CuBa₂O₂I (P2₁/m) by DFT-r2SCAN -> E_form -2.15 eV/atom
Y10OsAl3 (P63/mmc) by DFT-r2SCAN -> E_form -0.29 eV/atom
Y₂Si₂O₇ (P2₁/c) by DFT-r2SCAN -> E_form -3.49 eV/atom
BiLiSi₂O₆ (C2/c) by DFT-r2SCAN -> E_form -2.51 eV/atom
Sr₄Ca₃HgCo₄P₈O₃₂ (P1) by r2SCAN+U -> E_form -2.70 eV/atom
1T-RhTe₂ by vdW-DF-cx -> E_form -0.38 eV/atom
Hf7Sn8SiO32 (Fmmm) by r2SCANh -> E_form -2.74 eV/atom
Bi₂Se (P-3m1) by r2SCAN+rVV10 -> E_form -0.24 eV/atom
Zr₆ZnN₃ (P2₁/m) by DFT-r2SCAN -> E_form -1.24 eV/atom
Ta₃ZrC₄ (R-3m) by DFT-r2SCAN -> E_form -0.78 eV/atom
CdCaO₂ (R-3m) by r2SCAN+rVV10 -> E_form -2.31 eV/atom
gamma-eucryptite (AlLiSiO₄) by DFT-r2SCAN -> E_form -3.01 eV/atom [measured: AlLiSiO4 (eucryptite): formation enthalpy -507.1 kcal/mol (298 K)]
TiZr₇O₁₆ (P1) by DFT-r2SCAN -> E_form -3.65 eV/atom
AgKCO₃ (Ibca) by r2SCAN+rVV10 -> E_form -1.45 eV/atom
Zr₈Pb₇GeO₂₄ (P1) by DFT-PBEsol -> E_form -2.52 eV/atom
Sb₃AsTe₃ (R-3m) by r2SCAN+D4 -> E_form -0.07 eV/atom
wurtz-stannite MgCu₂SiS₄ by DFT-r2SCAN -> E_form -0.85 eV/atom
Be₃Co₄V (Im-3m) by DFT-r2SCAN -> E_form -0.19 eV/atom
Sn₄Na₃S₈ (C2/m) by r2SCAN+rVV10 -> E_form -0.77 eV/atom
Cu₅Ni₅Ce₂ (Pmmm) by DFT-r2SCAN -> E_form -0.20 eV/atom
SeO₂ (P4₂/mbc) by HSE06+D3 -> E_form -0.66 eV/atom [measured: formation enthalpy -225.4 kJ/mol (298 K)]
Hg2SeS (P-4m2) by DFT-r2SCAN -> E_form -0.23 eV/atom
InZnIr (Pmmm) by DFT-r2SCAN -> E_form -0.28 eV/atom
cubic perovskite NiKF₃ by DFT-r2SCAN -> E_form -2.64 eV/atom
Ta₃S₂ (I4/mmm), no spin by r2SCAN+D4 -> E_form -0.75 eV/atom
honeycomb-ordered Ni₂Na₃SbO₆ by DFT-r2SCAN -> E_form -1.65 eV/atom
Fe5SiB2 (I4/mcm) by revTPSS -> E_form -0.41 eV/atom
Zn8PbGe3Si4P16 (I-4) by r2SCANh -> E_form -0.33 eV/atom
TaLu₁₂Sb₃O₂₈ (C2/m) by r2SCANh -> E_form -3.34 eV/atom
Ta₃YN₆ (Ia-3) by DFT-r2SCAN -> E_form -1.39 eV/atom
W₂Nb₅Ta₄ (P-1) by DFT-r2SCAN -> E_form -0.02 eV/atom
NbSb₂ (C2/m) by DFT-HSE06 -> E_form -0.39 eV/atom